Compound; Symmetry; System; Functional; Remark; Substitution energy [eV]
HgZn₂Se₃ (mercury zinc selenide); Cc; S incorporated on the Se sublattice (SSe) (site 2 of 3), substitution level 1/18; vdW-DF3-opt1; doubtful: it includes the strain energy of another functional's geometry; -0.31
Hg₂SeTe; P4̄m2; Sb incorporated on the Se sublattice (SbSe), substitution level 1/8; r2SCAN+SOC; doubtful: it includes the strain energy of another functional's geometry; 0.97
Ag₂AlGaTe₄ (silver aluminum gallium telluride); I4̄; Ge incorporated on the Al sublattice (GeAl), substitution level 1/4; PBEsol; -; 1.49
V₅RuGe₂ (vanadium ruthenium germanide); P4̄m2; Cu incorporated on the Ru sublattice (Cu(Ru)), substitution level 1/4; r2SCAN; -; 2.05
intermetallic LaCu₁₀In; Pmmm; Pt incorporated on the Cu sublattice (PtCu) (site 3 of 5), substitution level 1/20; vdW-DF-C09; doubtful: it includes the strain energy of another functional's geometry; -0.80
GaAlAsSb; Cm; Mg incorporated on the Ga sublattice (MgGa) (site 1 of 3), substitution level 1/9; SevenNet-l3i5 (machine-learned potential); -; -0.49
NbPdSi (niobium palladium silicide); Pnma; Pt incorporated on the Pd sublattice (PtPd), substitution level 1/8; MS-B86bl; doubtful: it includes the strain energy of another functional's geometry; -0.41
Z phase (NbCrN); -; B incorporated on the N sublattice (BN), substitution level 1/8; r2SCAN+SOC; -; 2.26